r²SCAN gives KTaB2O6 [Cmc2_1, No. 36] a density of 3.83 g/cm³, an energy above competing phases of 97 meV/atom and a cohesive energy of 6.51 eV/atom. HSE06 gives Na2PbS2 [P-3m1] a theoretical band gap of 2.39 eV. HSE06 gives Mg4Be6O(PO4)6 [P23, No. 195] a theoretical band gap of 6.40 eV. r²SCAN predicts that a (0001)-oriented Zr5C4 surface [R-3m, No. 166] has a work function of 3.66 eV. r²SCAN predicts that Ti30WMo6N39 [P-31m] has a net moment of 0.00 μB per atom. r2SCAN+U gives VSi2O6 [P-1, No. 2] a bulk modulus of 46 GPa. r2SCAN+rVV10 predicts that a (10-10)-oriented KMo3Se3 surface [P6_3/m, No. 176] has a work function of 3.15 eV. r²SCAN predicts that a (001)-oriented Ta4W5Re3C8N4 surface [Imm2, No. 44] has a surface energy of 2.30 J/m².